rSCAN run on AlGaIn2O6 (space group P-6m2), -2% equibiaxial strain in (11-20) finished: electron effective mass = 0.26 m_e
GLLB-SC run on Zn3HgS4 (space group P3m1) finished: electron effective mass = 0.17 m_e
PBEsol run on Al2BiLaO6 (space group P4_2/mcm), pressure: 12 GPa finished: electron effective mass = 0.45 m_e
PBEsol run on Cs2LiBiBr6 (space group Fm-3m) finished: electron effective mass = 0.48 m_e
PBE run on Cs4TiGeCl12 (space group R-3m), at 8 GPa finished: electron effective mass = 0.85 m_e
PBEsol run on gallium monosulfide, isolated sheet finished: electron effective mass = 0.51 m_e
LDA run on SnCaO2 (space group Pmma) finished: electron effective mass = 0.22 m_e
r²SCAN+D4 run on Cd2MgSeTe2 (space group Cm) finished: electron effective mass = 0.14 m_e
PBEsol run on Fe2Si3 (space group P-4c2), +0.75% axial strain in the [100] direction (remark: doubtful: the gap is so narrow that the bands may be inverted) finished: electron effective mass = 2.04 m_e
PBEsol run on hafnium titanate (space group Pc), -1.5% axial strain in the [001] direction (remark: doubtful) finished: electron effective mass = 2.02 m_e
PBEsol run on Ta4Pb3Ba3S16 (space group C2/m) finished: electron effective mass = 0.91 m_e
PBE run on Cs2Sn2Cl3I3 (space group Pmmm) finished: electron effective mass = 0.09 m_e